Simulation summary

Q: What does r²SCAN+rVV10 give for a bilayer of PtSSe (S-Pt-Se from the bottom) on H-MoTe2 with its upper layer shifted 7/12 of the cell's long diagonal from AbA AbC stacking (sites lettered from the bottom, anions in capitals, strained to a common lattice, AbA BcA is at 1/3) (remark: not checked against measurements)?
A: The energy relative to AbA BcA stacking is 27.32 meV per unit cell, the interlayer spacing between the facing atomic planes is 3.274 Å and the electrostatic potential step (vacuum above minus below) is 445.0 mV.